Calculated properties

Task: estimate the transition-state theory on r2SCAN+rVV10 result for an isolated iridium adatom at a B step on Ir(111) (remark: this method missed its lab check on barriers).
Answer: Γ_hop per path for step descent at 25 °C 460000 s⁻¹, Γ_hop per path for step descent at 100 °C 9.5e+06 s⁻¹, Γ_hop per path for step descent at 250 °C 3e+08 s⁻¹ and Γ_hop per path for step descent at 400 °C 2.1e+09 s⁻¹

Task: estimate the transition-state theory on RPBE with r2SCAN+rVV10's prefactor result for a single Ir atom adsorbed at an A-type, square-microfaceted step of Cu(111) (remark: the same calculation in r2SCAN+rVV10 missed its lab check on barriers; the adatom is metastable, as it's lower once it enters or rearranges the surface).
Answer: Γ_hop per path for step descent at 25 °C 4.2e-08 s⁻¹, Γ_hop per path for step descent at 100 °C 0.00040 s⁻¹, Γ_hop per path for step descent at 250 °C 14 s⁻¹ and Γ_hop per path for step descent at 400 °C 4700 s⁻¹

Q: What does transition-state theory on RPBE with PBEsol's prefactor give for an isolated Ru adatom at the A-type step (square microfacet) of Ru(0001), with every third edge site occupied by Bi (remark: the same calculation in r2SCAN+rVV10 missed its lab check on barriers; the adatom is metastable, as it's lower once it enters or rearranges the surface; functionals disagree on its spin; the added element's arrangement is assumed)?
A: The Γ_hop per path for step descent at 25 °C is 0.23 s⁻¹, the Γ_hop per path for step descent at 100 °C is 100 s⁻¹, the Γ_hop per path for step descent at 250 °C is 110000 s⁻¹ and the Γ_hop per path for step descent at 400 °C is 5.4e+06 s⁻¹.

Task: estimate the transition-state theory on r2SCAN+rVV10 result for a single W adatom at a close-packed step of Mo(110) (remark: this method missed its lab check on barriers; the slab's magnetism may be an artefact).
Answer: Γ_hop per path for step descent at 25 °C 2.8e-20 s⁻¹, Γ_hop per path for step descent at 100 °C 7e-14 s⁻¹, Γ_hop per path for step descent at 250 °C 1.4e-06 s⁻¹ and Γ_hop per path for step descent at 400 °C 0.015 s⁻¹

Task: estimate the transition-state theory on PBEsol result for a single Cu atom adsorbed at an A-type, square-microfaceted step of Rh(111) (remark: the same calculation in r2SCAN+rVV10 missed its lab check on barriers).
Answer: Γ_hop per path for step descent at 25 °C 77000 s⁻¹, Γ_hop per path for step descent at 100 °C 2.4e+06 s⁻¹, Γ_hop per path for step descent at 250 °C 1.2e+08 s⁻¹ and Γ_hop per path for step descent at 400 °C 1.1e+09 s⁻¹